Calculated properties

Compound & Case & Method & Remark & Trap energy E$_T$ − E$_V$ for the +4/0 transition, with respect to the a-InGa$_3$Zn$_2$O$_8$ valence band [eV] \\
\hline
N on O's site with added H near the interface of amorphous Al2O3 on amorphous InGa3Zn2O8 & 0.2 Å into the amorphous InGa3Zn2O8 from interface 1 & r²SCAN & one site in one model; the glass itself may hold the carrier; the passivant doesn't stay bonded at the defect; includes a wider rearrangement of the stack; an unsure charge correction; the same calculation in HSE06 missed its lab check & 0.87 \\